Relaxed structures from a DFT study of the reaction SiH2Cl* → SiHCl* + H* (decomposition of an adsorbed fragment; the group's H moves to a surface Ge atom that is three or more bonds from its site, and its Si atom bonds to a surface Ge atom that is two bonds from its site) at the two atoms of one dimer (Ge-SiH2Cl and Ge-Cl) on otherwise clean Ge(001)-2×1

They can include metastable forms and reference structures, such as a clean host or a free molecule. Learned potentials proposed many of the starting structures, and made any amorphous part.

A slab (Cl2Ge112H36Si), relaxed in r2SCAN+rVV10 with the first 64 atoms held:
151
Lattice="16.001 0 0 0 16.001 0 0 0 25" pbc="T T F"
H 2 0.829 6
H 6 0.829 6
H 10.001 0.829 6
H 14.001 0.829 6
H 2 3.171 6
H 6 3.171 6
H 10.001 3.171 6
H 14.001 3.171 6
H 2 4.829 6
H 6 4.829 6
H 10.001 4.829 6
H 14.001 4.829 6
H 2 7.171 6
H 6 7.171 6
H 10.001 7.171 6
H 14.001 7.171 6
H 2 8.83 6
H 6 8.83 6
H 10.001 8.83 6
H 14.001 8.83 6
H 2 11.172 6
H 6 11.172 6
H 10.001 11.172 6
H 14.001 11.172 6
H 2 12.83 6
H 6 12.83 6
H 10.001 12.83 6
H 14.001 12.83 6
H 2 15.172 6
H 6 15.172 6
H 10.001 15.172 6
H 14.001 15.172 6
Ge 2 2 7
Ge 6 2 7
Ge 10.001 2 7
Ge 14.001 2 7
Ge 2 6 7
Ge 6 6 7
Ge 10.001 6 7
Ge 14.001 6 7
Ge 2 10.001 7
Ge 6 10.001 7
Ge 10.001 10.001 7
Ge 14.001 10.001 7
Ge 2 14.001 7
Ge 6 14.001 7
Ge 10.001 14.001 7
Ge 14.001 14.001 7
Ge 0 2 8.414
Ge 4 2 8.414
Ge 8.001 2 8.414
Ge 12.001 2 8.414
Ge 0 6 8.414
Ge 4 6 8.414
Ge 8.001 6 8.414
Ge 12.001 6 8.414
Ge 0 10.001 8.414
Ge 4 10.001 8.414
Ge 8.001 10.001 8.414
Ge 12.001 10.001 8.414
Ge 0 14.001 8.414
Ge 4 14.001 8.414
Ge 8.001 14.001 8.414
Ge 12.001 14.001 8.414
Ge 4.018 0.004 9.841
Ge 7.961 0.004 9.834
Ge 12.012 0.006 9.841
Ge 15.935 0 9.829
Ge 4.039 3.991 9.811
Ge 7.971 3.998 9.81
Ge 12.06 3.983 9.81
Ge 15.983 3.993 9.821
Ge 4.022 8.007 9.817
Ge 7.956 8.004 9.819
Ge 12.045 8.017 9.804
Ge 15.967 8.004 9.816
Ge 4.048 11.998 9.829
Ge 7.976 11.997 9.826
Ge 12.028 11.995 9.844
Ge 15.964 12.004 9.83
Ge 2.019 4.001 11.145
Ge 10.018 3.962 11.102
Ge 1.989 7.999 11.148
Ge 10.009 8.039 11.106
Ge 2.011 11.998 11.144
Ge 9.975 0.021 11.193
Ge 9.986 11.983 11.189
Ge 1.964 15.998 11.158
Ge 6.001 0.013 11.344
Ge 6.003 3.994 11.297
Ge 14.025 3.974 11.319
Ge 5.982 8.011 11.312
Ge 14.004 8.017 11.308
Ge 6.025 11.984 11.336
Ge 14.004 12.013 11.347
Ge 13.975 15.997 11.351
Ge 10.126 6 12.358
Ge 1.996 2.005 12.542
Ge 2.067 5.992 12.518
Ge 2.032 10.006 12.516
Ge 2.001 13.992 12.545
Ge 10.061 14 12.55
Ge 9.993 2.033 12.589
Ge 9.993 9.973 12.591
Ge 5.97 5.995 12.724
Ge 14.046 5.998 12.727
Ge 5.997 2.024 12.811
Ge 13.976 1.999 12.822
Ge 5.973 9.989 12.822
Ge 13.974 10.002 12.796
Ge 5.983 13.997 12.781
Ge 13.965 14.002 12.835
Ge 8.187 5.999 13.75
Ge 11.945 5.975 13.993
Ge 0.081 1.857 14.144
Ge 3.908 2.138 14.141
Ge 3.916 5.909 14.127
Ge 0.126 6.024 14.064
Ge 0.098 9.969 14.075
Ge 3.87 10.092 14.128
Ge 3.913 13.869 14.145
Ge 8.08 13.996 14.122
Ge 0.079 14.14 14.138
Ge 11.87 1.933 14.159
Ge 8.066 2.125 14.223
Ge 8.052 9.885 14.218
Ge 11.883 10.104 14.156
Ge 11.878 14 14.201
Ge 3.017 0.003 14.925
Ge 1.054 3.947 14.944
Ge 1.039 12.049 14.944
Ge 9.131 0.036 14.991
Ge 9.133 11.958 14.997
Ge 11.279 7.97 15.236
Ge 11.301 4.032 15.314
Ge 0.844 7.995 15.337
Ge 3.34 7.998 15.297
Ge 8.813 4.247 15.353
Ge 8.782 7.762 15.352
Ge 3.442 4.025 15.748
Ge 3.424 11.98 15.748
Ge 11.499 12.025 15.744
Ge 11.493 15.989 15.719
Ge 0.628 15.996 15.752
H 6.504 5.997 16.706
H 11.824 4.129 16.755
Si 7.99 5.996 16.849
H 0.254 7.983 16.755
H 3.806 8 16.765
Cl 12.055 7.828 17.283
Cl 8.414 5.998 18.864

A slab (Cl2Ge112H34Si), relaxed in r2SCAN+rVV10 with the first 64 atoms held:
149
Lattice="16.001 0 0 0 16.001 0 0 0 25" pbc="T T F"
H 2 0.829 6
H 6 0.829 6
H 10.001 0.829 6
H 14.001 0.829 6
H 2 3.171 6
H 6 3.171 6
H 10.001 3.171 6
H 14.001 3.171 6
H 2 4.829 6
H 6 4.829 6
H 10.001 4.829 6
H 14.001 4.829 6
H 2 7.171 6
H 6 7.171 6
H 10.001 7.171 6
H 14.001 7.171 6
H 2 8.83 6
H 6 8.83 6
H 10.001 8.83 6
H 14.001 8.83 6
H 2 11.172 6
H 6 11.172 6
H 10.001 11.172 6
H 14.001 11.172 6
H 2 12.83 6
H 6 12.83 6
H 10.001 12.83 6
H 14.001 12.83 6
H 2 15.172 6
H 6 15.172 6
H 10.001 15.172 6
H 14.001 15.172 6
Ge 2 2 7
Ge 6 2 7
Ge 10.001 2 7
Ge 14.001 2 7
Ge 2 6 7
Ge 6 6 7
Ge 10.001 6 7
Ge 14.001 6 7
Ge 2 10.001 7
Ge 6 10.001 7
Ge 10.001 10.001 7
Ge 14.001 10.001 7
Ge 2 14.001 7
Ge 6 14.001 7
Ge 10.001 14.001 7
Ge 14.001 14.001 7
Ge 0 2 8.414
Ge 4 2 8.414
Ge 8.001 2 8.414
Ge 12.001 2 8.414
Ge 0 6 8.414
Ge 4 6 8.414
Ge 8.001 6 8.414
Ge 12.001 6 8.414
Ge 0 10.001 8.414
Ge 4 10.001 8.414
Ge 8.001 10.001 8.414
Ge 12.001 10.001 8.414
Ge 0 14.001 8.414
Ge 4 14.001 8.414
Ge 8.001 14.001 8.414
Ge 12.001 14.001 8.414
Ge 4.02 0.004 9.839
Ge 7.963 0.006 9.837
Ge 12.011 0.007 9.842
Ge 15.936 0 9.827
Ge 4.037 3.992 9.812
Ge 7.97 3.996 9.81
Ge 12.059 3.982 9.811
Ge 15.983 3.994 9.822
Ge 4.018 8.008 9.818
Ge 7.953 8.004 9.819
Ge 12.044 8.017 9.802
Ge 15.967 8.004 9.818
Ge 4.047 11.997 9.829
Ge 7.975 11.997 9.824
Ge 12.029 11.995 9.842
Ge 15.966 12.003 9.831
Ge 10.017 3.961 11.106
Ge 10.009 8.043 11.104
Ge 9.978 0.022 11.203
Ge 2.017 4.005 11.151
Ge 1.986 7.999 11.154
Ge 2.01 11.997 11.15
Ge 9.986 11.982 11.183
Ge 1.966 15.999 11.154
Ge 6 0.012 11.344
Ge 6.002 3.992 11.295
Ge 14.024 3.973 11.319
Ge 5.978 8.013 11.312
Ge 14.002 8.018 11.307
Ge 6.026 11.985 11.332
Ge 14.005 12.013 11.344
Ge 13.976 15.992 11.348
Ge 10.12 6.001 12.356
Ge 1.995 2.002 12.539
Ge 2.075 6 12.533
Ge 2.04 10 12.531
Ge 1.999 13.996 12.543
Ge 10.059 13.994 12.547
Ge 9.982 2.044 12.613
Ge 9.992 9.976 12.587
Ge 5.968 5.994 12.719
Ge 14.042 5.998 12.726
Ge 5.991 2.022 12.811
Ge 13.986 1.995 12.818
Ge 5.976 9.993 12.819
Ge 13.968 10.002 12.793
Ge 5.981 13.996 12.78
Ge 13.966 14 12.832
Ge 8.18 6.012 13.747
Ge 11.947 5.962 13.996
Ge 0.085 1.853 14.142
Ge 3.904 2.138 14.139
Ge 3.93 5.903 14.135
Ge 0.112 6.034 14.075
Ge 0.083 9.96 14.086
Ge 3.884 10.099 14.137
Ge 3.911 13.868 14.144
Ge 8.079 13.999 14.118
Ge 0.079 14.14 14.135
Ge 11.89 1.917 14.165
Ge 8.044 2.134 14.247
Ge 8.054 9.891 14.213
Ge 11.88 10.102 14.151
Ge 11.878 13.985 14.193
Ge 3.015 0.002 14.923
Ge 1.045 3.951 14.934
Ge 1.031 12.043 14.935
Ge 9.124 0.046 14.983
Ge 9.134 11.964 14.999
Ge 11.279 7.966 15.228
Ge 11.315 4.02 15.345
Ge 8.782 7.77 15.35
Ge 3.37 7.997 15.299
Ge 8.813 4.26 15.353
Ge 0.847 7.996 15.368
Ge 3.432 4.02 15.749
Ge 11.502 12.018 15.745
Ge 11.485 15.971 15.704
Ge 3.415 11.985 15.75
Ge 0.626 15.993 15.752
H 6.49 6.014 16.679
Si 7.973 6.009 16.842
H 3.844 8 16.764
Cl 12.054 7.833 17.275
Cl 8.373 6.02 18.861

A slab (Cl2Ge112H34Si), relaxed in r2SCAN+rVV10 with the first 64 atoms held:
149
Lattice="16.001 0 0 0 16.001 0 0 0 25" pbc="T T F"
H 2 0.829 6
H 6 0.829 6
H 10.001 0.829 6
H 14.001 0.829 6
H 2 3.171 6
H 6 3.171 6
H 10.001 3.171 6
H 14.001 3.171 6
H 2 4.829 6
H 6 4.829 6
H 10.001 4.829 6
H 14.001 4.829 6
H 2 7.171 6
H 6 7.171 6
H 10.001 7.171 6
H 14.001 7.171 6
H 2 8.83 6
H 6 8.83 6
H 10.001 8.83 6
H 14.001 8.83 6
H 2 11.172 6
H 6 11.172 6
H 10.001 11.172 6
H 14.001 11.172 6
H 2 12.83 6
H 6 12.83 6
H 10.001 12.83 6
H 14.001 12.83 6
H 2 15.172 6
H 6 15.172 6
H 10.001 15.172 6
H 14.001 15.172 6
Ge 2 2 7
Ge 6 2 7
Ge 10.001 2 7
Ge 14.001 2 7
Ge 2 6 7
Ge 6 6 7
Ge 10.001 6 7
Ge 14.001 6 7
Ge 2 10.001 7
Ge 6 10.001 7
Ge 10.001 10.001 7
Ge 14.001 10.001 7
Ge 2 14.001 7
Ge 6 14.001 7
Ge 10.001 14.001 7
Ge 14.001 14.001 7
Ge 0 2 8.414
Ge 4 2 8.414
Ge 8.001 2 8.414
Ge 12.001 2 8.414
Ge 0 6 8.414
Ge 4 6 8.414
Ge 8.001 6 8.414
Ge 12.001 6 8.414
Ge 0 10.001 8.414
Ge 4 10.001 8.414
Ge 8.001 10.001 8.414
Ge 12.001 10.001 8.414
Ge 0 14.001 8.414
Ge 4 14.001 8.414
Ge 8.001 14.001 8.414
Ge 12.001 14.001 8.414
Ge 4.028 0.006 9.835
Ge 11.997 0.007 9.841
Ge 15.943 0.005 9.82
Ge 4.055 3.991 9.813
Ge 7.99 3.992 9.823
Ge 12.074 3.985 9.813
Ge 15.991 3.999 9.827
Ge 4.014 8.006 9.816
Ge 7.961 8.009 9.827
Ge 12.051 8.017 9.801
Ge 15.959 8 9.816
Ge 4.053 11.998 9.829
Ge 7.955 11.999 9.817
Ge 12.022 11.993 9.837
Ge 15.977 12.001 9.824
Ge 7.952 15.999 9.844
Ge 1.971 0.005 11.143
Ge 10.048 3.948 11.121
Ge 2.036 4.004 11.147
Ge 1.978 7.996 11.149
Ge 10.03 8.01 11.116
Ge 2.018 12.002 11.149
Ge 9.971 0.035 11.216
Ge 9.971 11.973 11.163
Ge 13.97 0.032 11.318
Ge 6.014 3.974 11.305
Ge 14.034 4.001 11.328
Ge 5.972 8.007 11.305
Ge 13.996 7.984 11.311
Ge 6.015 12.002 11.347
Ge 14.004 11.999 11.319
Ge 5.985 0.022 11.359
Ge 10.136 5.982 12.389
Ge 1.988 2.002 12.536
Ge 2.022 6.001 12.548
Ge 1.982 9.999 12.534
Ge 1.99 14.006 12.533
Ge 9.911 13.973 12.537
Ge 9.922 2.035 12.649
Ge 9.908 9.975 12.566
Ge 5.987 5.989 12.706
Ge 14.034 14.016 12.749
Ge 6.021 2.025 12.849
Ge 13.974 2.014 12.811
Ge 14.009 5.999 12.787
Ge 5.968 9.981 12.802
Ge 14.027 9.99 12.762
Ge 5.982 14.013 12.801
Ge 8.184 5.979 13.759
Ge 0.075 1.877 14.13
Ge 3.902 2.138 14.13
Ge 11.905 5.841 14.072
Ge 3.953 5.865 14.137
Ge 0.093 6.126 14.124
Ge 0.082 9.853 14.146
Ge 11.912 9.939 14.056
Ge 3.885 10.124 14.129
Ge 3.894 13.878 14.131
Ge 0.085 14.138 14.136
Ge 8.058 14.14 14.146
Ge 11.939 14.101 14.072
Ge 11.901 2.248 14.182
Ge 8.027 9.896 14.196
Ge 8.067 2.046 14.3
Ge 3.001 0.012 14.921
Ge 10.894 0.162 14.928
Ge 0.99 4.002 14.921
Ge 3.019 7.982 14.919
Ge 0.968 11.997 14.914
Ge 11.059 12.027 14.931
Ge 11.191 7.886 15.233
Ge 8.581 12.027 15.316
Ge 8.845 4.226 15.358
Ge 8.688 7.768 15.369
Ge 3.358 12.002 15.742
Ge 0.608 0.011 15.75
Ge 8.549 0.023 15.767
Ge 3.384 4.001 15.752
Ge 11.388 4.108 15.809
Ge 0.623 7.978 15.76
H 6.412 6.005 16.62
Si 7.893 5.95 16.813
H 8.374 12.034 16.84
Cl 12.036 7.97 17.254
Cl 8.231 6.01 18.848

A slab (Cl2Ge112H34Si), relaxed in r2SCAN+rVV10 with the first 64 atoms held:
149
Lattice="16.001 0 0 0 16.001 0 0 0 25" pbc="T T F"
H 2 0.829 6
H 6 0.829 6
H 10.001 0.829 6
H 14.001 0.829 6
H 2 3.171 6
H 6 3.171 6
H 10.001 3.171 6
H 14.001 3.171 6
H 2 4.829 6
H 6 4.829 6
H 10.001 4.829 6
H 14.001 4.829 6
H 2 7.171 6
H 6 7.171 6
H 10.001 7.171 6
H 14.001 7.171 6
H 2 8.83 6
H 6 8.83 6
H 10.001 8.83 6
H 14.001 8.83 6
H 2 11.172 6
H 6 11.172 6
H 10.001 11.172 6
H 14.001 11.172 6
H 2 12.83 6
H 6 12.83 6
H 10.001 12.83 6
H 14.001 12.83 6
H 2 15.172 6
H 6 15.172 6
H 10.001 15.172 6
H 14.001 15.172 6
Ge 2 2 7
Ge 6 2 7
Ge 10.001 2 7
Ge 14.001 2 7
Ge 2 6 7
Ge 6 6 7
Ge 10.001 6 7
Ge 14.001 6 7
Ge 2 10.001 7
Ge 6 10.001 7
Ge 10.001 10.001 7
Ge 14.001 10.001 7
Ge 2 14.001 7
Ge 6 14.001 7
Ge 10.001 14.001 7
Ge 14.001 14.001 7
Ge 0 2 8.414
Ge 4 2 8.414
Ge 8.001 2 8.414
Ge 12.001 2 8.414
Ge 0 6 8.414
Ge 4 6 8.414
Ge 8.001 6 8.414
Ge 12.001 6 8.414
Ge 0 10.001 8.414
Ge 4 10.001 8.414
Ge 8.001 10.001 8.414
Ge 12.001 10.001 8.414
Ge 0 14.001 8.414
Ge 4 14.001 8.414
Ge 8.001 14.001 8.414
Ge 12.001 14.001 8.414
Ge 15.924 -0.001 9.831
Ge 4.059 4.007 9.837
Ge 7.982 4 9.822
Ge 12.019 4.005 9.834
Ge 15.961 4.001 9.826
Ge 4.044 7.994 9.806
Ge 7.97 7.998 9.819
Ge 12.034 7.983 9.8
Ge 15.954 7.999 9.819
Ge 4.055 12.005 9.821
Ge 7.993 12.009 9.815
Ge 12.058 12.018 9.801
Ge 15.979 12.004 9.822
Ge 4.026 15.996 9.847
Ge 7.95 15.998 9.837
Ge 11.984 15.994 9.845
Ge 2.004 3.997 11.147
Ge 2.002 8.004 11.115
Ge 10.014 7.973 11.122
Ge 2.016 12.008 11.149
Ge 10.042 12.047 11.119
Ge 1.958 0 11.153
Ge 9.99 4.018 11.188
Ge 9.951 15.963 11.213
Ge 6.039 3.997 11.341
Ge 13.996 3.986 11.325
Ge 5.995 7.992 11.309
Ge 13.987 7.998 11.31
Ge 6.025 12.028 11.303
Ge 14.018 12.024 11.306
Ge 13.955 15.993 11.341
Ge 5.995 15.981 11.363
Ge 10.151 10.012 12.378
Ge 9.995 2.003 12.549
Ge 2.069 6.021 12.512
Ge 2.109 9.983 12.516
Ge 2.004 2.003 12.552
Ge 9.981 6.024 12.584
Ge 2 14.002 12.558
Ge 9.939 13.961 12.632
Ge 6.026 10.017 12.706
Ge 13.935 10.013 12.734
Ge 6.03 1.995 12.807
Ge 13.959 1.997 12.804
Ge 6.023 6.004 12.801
Ge 13.903 5.997 12.767
Ge 6.064 13.978 12.849
Ge 13.942 13.993 12.811
Ge 8.216 10.025 13.763
Ge 0.031 5.957 14.047
Ge 0.049 10.066 14.023
Ge 0.059 1.844 14.132
Ge 3.933 2.116 14.132
Ge 3.93 5.88 14.113
Ge 3.982 10.126 14.114
Ge 11.888 10.162 14.099
Ge 3.941 13.872 14.128
Ge 0.05 14.157 14.132
Ge 8.105 1.846 14.166
Ge 11.882 2.112 14.163
Ge 11.844 5.899 14.167
Ge 8.067 6.111 14.226
Ge 11.878 13.803 14.19
Ge 8.108 13.963 14.301
Ge 1.083 3.914 14.916
Ge 0.977 8.017 14.896
Ge 1.099 12.097 14.918
Ge 3.025 15.99 14.926
Ge 10.997 15.955 14.924
Ge 9.029 3.971 14.993
Ge 11.28 8.062 15.217
Ge 3.461 8.007 15.255
Ge 8.774 8.245 15.365
Ge 8.872 11.778 15.362
Ge 3.449 4.008 15.74
Ge 3.469 11.988 15.743
Ge 0.629 15.999 15.747
Ge 11.419 4.001 15.782
Ge 11.414 11.923 15.826
Ge 8.636 15.964 15.773
H 6.438 9.973 16.577
H 3.657 8.005 16.781
Si 7.916 10.038 16.802
Cl 12.058 8.097 17.274
Cl 8.2 9.989 18.848

A slab (Cl2Ge112H34Si), relaxed in r2SCAN+rVV10 with the first 64 atoms held:
149
Lattice="16.001 0 0 0 16.001 0 0 0 25" pbc="T T F"
H 2 0.829 6
H 6 0.829 6
H 10.001 0.829 6
H 14.001 0.829 6
H 2 3.171 6
H 6 3.171 6
H 10.001 3.171 6
H 14.001 3.171 6
H 2 4.829 6
H 6 4.829 6
H 10.001 4.829 6
H 14.001 4.829 6
H 2 7.171 6
H 6 7.171 6
H 10.001 7.171 6
H 14.001 7.171 6
H 2 8.83 6
H 6 8.83 6
H 10.001 8.83 6
H 14.001 8.83 6
H 2 11.172 6
H 6 11.172 6
H 10.001 11.172 6
H 14.001 11.172 6
H 2 12.83 6
H 6 12.83 6
H 10.001 12.83 6
H 14.001 12.83 6
H 2 15.172 6
H 6 15.172 6
H 10.001 15.172 6
H 14.001 15.172 6
Ge 2 2 7
Ge 6 2 7
Ge 10.001 2 7
Ge 14.001 2 7
Ge 2 6 7
Ge 6 6 7
Ge 10.001 6 7
Ge 14.001 6 7
Ge 2 10.001 7
Ge 6 10.001 7
Ge 10.001 10.001 7
Ge 14.001 10.001 7
Ge 2 14.001 7
Ge 6 14.001 7
Ge 10.001 14.001 7
Ge 14.001 14.001 7
Ge 0 2 8.414
Ge 4 2 8.414
Ge 8.001 2 8.414
Ge 12.001 2 8.414
Ge 0 6 8.414
Ge 4 6 8.414
Ge 8.001 6 8.414
Ge 12.001 6 8.414
Ge 0 10.001 8.414
Ge 4 10.001 8.414
Ge 8.001 10.001 8.414
Ge 12.001 10.001 8.414
Ge 0 14.001 8.414
Ge 4 14.001 8.414
Ge 8.001 14.001 8.414
Ge 12.001 14.001 8.414
Ge 4.027 0.005 9.849
Ge 7.948 0.004 9.838
Ge 11.981 0.006 9.845
Ge 15.926 0.001 9.83
Ge 4.055 3.996 9.823
Ge 7.989 3.992 9.815
Ge 12.058 3.982 9.8
Ge 15.981 3.997 9.82
Ge 4.046 8.007 9.808
Ge 7.968 8.003 9.819
Ge 12.034 8.018 9.797
Ge 15.958 8.003 9.818
Ge 4.061 11.994 9.838
Ge 7.981 12.001 9.823
Ge 12.017 11.996 9.834
Ge 15.965 12.001 9.826
Ge 2.015 3.997 11.15
Ge 10.04 3.952 11.114
Ge 2.004 7.997 11.117
Ge 10.015 8.027 11.119
Ge 2.007 12.006 11.148
Ge 1.958 0.001 11.153
Ge 9.948 0.037 11.215
Ge 9.989 11.982 11.191
Ge 13.954 0.006 11.335
Ge 6.024 3.974 11.31
Ge 14.02 3.975 11.299
Ge 5.996 8.006 11.316
Ge 13.988 8.007 11.301
Ge 6.041 12 11.347
Ge 13.997 12.017 11.318
Ge 5.996 0.024 11.369
Ge 10.137 5.986 12.37
Ge 2.107 6.019 12.522
Ge 2.071 9.981 12.511
Ge 1.998 2.001 12.556
Ge 9.935 2.043 12.632
Ge 9.98 9.973 12.586
Ge 2.005 14.001 12.555
Ge 9.994 13.998 12.554
Ge 6.019 5.982 12.72
Ge 13.937 5.989 12.717
Ge 13.943 2.004 12.802
Ge 6.026 9.992 12.812
Ge 13.907 10.009 12.757
Ge 6.029 14.005 12.809
Ge 13.963 14.004 12.798
Ge 6.065 2.027 12.863
Ge 8.214 5.97 13.774
Ge 0.037 5.932 14.02
Ge 0.027 10.043 14.039
Ge 0.044 1.838 14.126
Ge 3.934 2.13 14.133
Ge 11.894 5.839 14.073
Ge 3.973 5.874 14.13
Ge 3.927 10.117 14.119
Ge 3.933 13.886 14.137
Ge 0.057 14.154 14.132
Ge 11.881 2.195 14.178
Ge 8.076 9.892 14.24
Ge 11.853 10.108 14.158
Ge 11.888 13.891 14.16
Ge 8.103 14.158 14.172
Ge 8.116 2.041 14.32
Ge 3.022 0.01 14.928
Ge 11.003 0.047 14.924
Ge 1.083 3.899 14.906
Ge 0.971 7.981 14.879
Ge 1.079 12.082 14.914
Ge 9.036 12.038 14.994
Ge 11.3 7.94 15.193
Ge 3.447 7.994 15.263
Ge 8.887 4.237 15.379
Ge 8.8 7.743 15.358
Ge 0.624 -0.001 15.745
Ge 3.445 11.991 15.741
Ge 8.644 0.035 15.782
Ge 3.442 4.009 15.751
Ge 11.439 4.082 15.802
Ge 11.427 12.001 15.777
H 3.606 8.012 16.792
Si 8.173 5.983 16.967
Cl 6.104 6.068 17.2
Cl 12.058 7.887 17.264
H 8.713 6.043 18.354

A slab (Cl2Ge112H34Si), relaxed in r2SCAN+rVV10 with the first 64 atoms held:
149
Lattice="16.001 0 0 0 16.001 0 0 0 25" pbc="T T F"
H 2 0.829 6
H 6 0.829 6
H 10.001 0.829 6
H 14.001 0.829 6
H 2 3.171 6
H 6 3.171 6
H 10.001 3.171 6
H 14.001 3.171 6
H 2 4.829 6
H 6 4.829 6
H 10.001 4.829 6
H 14.001 4.829 6
H 2 7.171 6
H 6 7.171 6
H 10.001 7.171 6
H 14.001 7.171 6
H 2 8.83 6
H 6 8.83 6
H 10.001 8.83 6
H 14.001 8.83 6
H 2 11.172 6
H 6 11.172 6
H 10.001 11.172 6
H 14.001 11.172 6
H 2 12.83 6
H 6 12.83 6
H 10.001 12.83 6
H 14.001 12.83 6
H 2 15.172 6
H 6 15.172 6
H 10.001 15.172 6
H 14.001 15.172 6
Ge 2 2 7
Ge 6 2 7
Ge 10.001 2 7
Ge 14.001 2 7
Ge 2 6 7
Ge 6 6 7
Ge 10.001 6 7
Ge 14.001 6 7
Ge 2 10.001 7
Ge 6 10.001 7
Ge 10.001 10.001 7
Ge 14.001 10.001 7
Ge 2 14.001 7
Ge 6 14.001 7
Ge 10.001 14.001 7
Ge 14.001 14.001 7
Ge 0 2 8.414
Ge 4 2 8.414
Ge 8.001 2 8.414
Ge 12.001 2 8.414
Ge 0 6 8.414
Ge 4 6 8.414
Ge 8.001 6 8.414
Ge 12.001 6 8.414
Ge 0 10.001 8.414
Ge 4 10.001 8.414
Ge 8.001 10.001 8.414
Ge 12.001 10.001 8.414
Ge 0 14.001 8.414
Ge 4 14.001 8.414
Ge 8.001 14.001 8.414
Ge 12.001 14.001 8.414
Ge 15.934 0 9.825
Ge 4.062 4.003 9.832
Ge 7.984 4 9.83
Ge 12.038 4.007 9.844
Ge 15.977 4.001 9.83
Ge 4.009 7.993 9.817
Ge 7.952 7.996 9.817
Ge 12.04 7.983 9.803
Ge 15.95 7.996 9.819
Ge 4.054 12.01 9.813
Ge 7.981 12.008 9.813
Ge 12.075 12.015 9.803
Ge 15.997 12.005 9.82
Ge 4.022 15.997 9.838
Ge 7.941 15.999 9.835
Ge 11.993 15.995 9.839
Ge 1.966 0.003 11.145
Ge 2.025 4.005 11.147
Ge 1.973 8.003 11.148
Ge 10.004 7.957 11.103
Ge 2.034 12.005 11.148
Ge 10.041 12.039 11.095
Ge 10.001 4.019 11.191
Ge 9.952 15.973 11.194
Ge 13.96 0.004 11.329
Ge 6.036 4.002 11.347
Ge 14.015 4.006 11.342
Ge 5.972 7.989 11.303
Ge 13.987 7.983 11.318
Ge 6.015 12.026 11.306
Ge 14.036 12.007 11.309
Ge 5.985 15.986 11.361
Ge 10.109 10 12.348
Ge 1.994 2.003 12.534
Ge 1.991 6.004 12.54
Ge 2.024 10.004 12.537
Ge 1.988 14.007 12.537
Ge 9.988 1.996 12.557
Ge 9.981 6.027 12.595
Ge 9.929 13.961 12.589
Ge 5.975 10.006 12.706
Ge 14.056 10 12.742
Ge 5.994 1.999 12.811
Ge 13.993 2 12.801
Ge 5.989 6.017 12.811
Ge 13.981 6 12.815
Ge 6.017 13.981 12.845
Ge 14 13.998 12.78
Ge 8.177 10.013 13.751
Ge 11.937 10.018 13.973
Ge 0.084 1.875 14.133
Ge 3.9 2.132 14.137
Ge 3.901 5.878 14.137
Ge 11.875 5.892 14.147
Ge 0.079 6.141 14.139
Ge 0.105 9.871 14.122
Ge 3.939 10.138 14.133
Ge 3.901 13.87 14.133
Ge 11.896 13.95 14.102
Ge 0.075 14.135 14.135
Ge 8.081 1.859 14.158
Ge 11.906 2.139 14.151
Ge 8.05 6.101 14.227
Ge 8.093 14.015 14.261
Ge 0.979 4.009 14.92
Ge 3.022 8.016 14.921
Ge 0.983 12.005 14.907
Ge 3.004 15.999 14.921
Ge 10.958 0.033 14.958
Ge 9.03 3.971 14.99
Ge 11.269 8.029 15.218
Ge 8.776 8.251 15.343
Ge 11.219 11.921 15.316
Ge 8.721 11.788 15.352
Ge 0.612 0.005 15.749
Ge 3.367 12.003 15.747
Ge 3.369 4.005 15.751
Ge 11.417 4.015 15.772
Ge 0.625 8.011 15.755
Ge 8.591 15.981 15.787
H 11.814 11.891 16.732
Si 8.167 9.997 16.96
Cl 6.107 9.934 17.21
Cl 12.012 8.194 17.282
H 8.739 9.997 18.335
